Simulation summary

PBE0-D3(BJ)//ωB97X-D3(BJ) run on gaseous TaFCl3, name: trichlorofluorotantalum (remark: not checked against measurements) finished: vertical ionization energy = 7.91 eV, adiabatic ionization energy = 7.22 eV, vertical electron affinity = 1.24 eV, adiabatic electron affinity = 1.75 eV, anion vertical detachment energy = 2.70 eV
PBE0-D3(BJ)//ωB97X-D3(BJ) run on gaseous TaHCl4, name: tetrachlorohydridotantalum (remark: not checked against measurements) finished: vertical ionization energy = 10.54 eV, adiabatic ionization energy = 9.44 eV, vertical electron affinity = 1.77 eV, adiabatic electron affinity = 2.09 eV, anion vertical detachment energy = 2.57 eV
CCSD(T)//ωB97X-D3(BJ) run on gaseous PH3, name: phosphine finished: vertical ionization energy = 10.56 eV
CCSD(T)//ωB97X-D3(BJ) run on gaseous SiCl(NH2)3, name: triaminochlorosilane (remark: not checked against measurements) finished: vertical ionization energy = 9.65 eV, adiabatic ionization energy = 9.10 eV
PBE0-D3(BJ)//ωB97X-D3(BJ) run on gaseous Mn(EtCp), name: (ethylcyclopentadienyl)manganese finished: vertical ionization energy = 6.77 eV, adiabatic ionization energy = 6.53 eV
B2GP-PLYP-D3(BJ)//ωB97X-D3(BJ) run on gaseous VO, name: vanadium monoxide (remark: not checked against measurements; spin-contaminated) finished: vertical ionization energy = 7.26 eV, vertical electron affinity = 0.94 eV, adiabatic electron affinity = 0.96 eV, anion vertical detachment energy = 0.97 eV
PBE0-D3(BJ)//ωB97X-D3(BJ) run on gaseous Ga(SiH3)2, name: bis(silyl)gallium (remark: not checked against measurements) finished: vertical ionization energy = 7.12 eV, adiabatic ionization energy = 6.24 eV, vertical electron affinity = 1.09 eV, adiabatic electron affinity = 1.85 eV, anion vertical detachment energy = 2.43 eV
B2GP-PLYP-D3(BJ)//ωB97X-D3(BJ) run on gaseous GeMe3(NSi2H6), name: (disilylamino)trimethylgermane (remark: not checked against measurements) finished: vertical ionization energy = 8.99 eV, adiabatic ionization energy = 8.46 eV
r²SCAN-D4//ωB97X-D3(BJ) run on gaseous PtMe2, name: dimethylplatinum (remark: not checked against measurements) finished: vertical ionization energy = 8.38 eV, adiabatic ionization energy = 8.35 eV, adiabatic electron affinity = 0.86 eV, anion vertical detachment energy = 1.83 eV
CCSD(T)//ωB97X-D3(BJ) run on gaseous Ir(O2CH), name: (formato)iridium (remark: not checked against measurements; a ground state's spin is unsure) finished: vertical ionization energy = 8.66 eV, adiabatic ionization energy = 8.06 eV, vertical electron affinity = 1.52 eV
r²SCAN-D4//ωB97X-D3(BJ) run on gaseous MoO2Me, name: methyldioxomolybdenum (remark: not checked against measurements) finished: vertical ionization energy = 8.74 eV, adiabatic ionization energy = 8.52 eV, vertical electron affinity = 1.36 eV
r²SCAN-D4//ωB97X-D3(BJ) run on gaseous MoOCl(NH2), name: amidochlorooxomolybdenum (remark: not checked against measurements; a ground state's spin is unsure) finished: vertical ionization energy = 8.19 eV, adiabatic ionization energy = 7.86 eV, vertical electron affinity = 1.10 eV, adiabatic electron affinity = 1.35 eV
ωB97M-V//ωB97X-D3(BJ) run on gaseous GeEt3Cl, name: chlorotriethylgermane (remark: not checked against measurements) finished: vertical ionization energy = 9.69 eV, adiabatic ionization energy = 8.84 eV
PBE0-D3(BJ)//ωB97X-D3(BJ) run on gaseous SiCl3(NCO), name: trichloro(isocyanato)silane (remark: not checked against measurements) finished: vertical ionization energy = 11.21 eV, adiabatic ionization energy = 10.96 eV, adiabatic electron affinity = 0.80 eV, anion vertical detachment energy = 2.99 eV
PBE0-D3(BJ)//ωB97X-D3(BJ) run on gaseous GeCl3(OSiH3), name: trichloro(siloxy)germane (remark: not checked against measurements) finished: vertical ionization energy = 11.09 eV, vertical electron affinity = 0.44 eV, adiabatic electron affinity = 1.83 eV, anion vertical detachment energy = 3.58 eV
PBE0-D3(BJ)//ωB97X-D3(BJ) run on gaseous WO, name: tungsten monoxide (remark: not checked against measurements; a ground state's spin is unsure) finished: vertical ionization energy = 7.76 eV, adiabatic ionization energy = 7.74 eV